{"compound": "amorphous InGaZnO4", "system": "In atom (neighbours O at 2.02, 2.10, 2.16, 2.17 and 2.22 Å; nearest metal Ga at 2.92 Å; 2.42 Å from the defect) at an O vacancy (charge +2; the missing O was bonded to 3 In and 1 Ga; nearest metals Ga at 2.1 Å, In at 2.3 Å, In at 2.4 Å, In at 2.5 Å and Zn at 3.1 Å)", "method": "r²SCAN ΔSCF", "remark": "not checked against measurements; a learned potential made the glass; includes a lasting rearrangement of the glass; without the cell's charged background, about 0.2 eV higher per unit of positive charge", "In 3d XPS binding energy shift vs. the mean over In atoms in the defect-free film [eV]": 0.39}
{"compound": "amorphous In2O3", "system": "In atom (neighbours O at 2.03, 2.05, 2.06 and 2.12 Å; nearest metal In at 3.33 Å; 2.32 Å from the defect) at an O vacancy (charge +2; the missing O was bonded to 4 In; nearest metals In at 2.2 Å, In at 2.3 Å, In at 2.3 Å, In at 2.7 Å and In at 3.6 Å)", "method": "HSE06 ΔSCF on r²SCAN geometries", "remark": "not checked against measurements; a learned potential made the glass; includes a lasting rearrangement of the glass; without the cell's charged background, about 0.2 eV higher per unit of positive charge", "In 3d XPS binding energy shift vs. the mean over In atoms in the defect-free film [eV]": 0.10}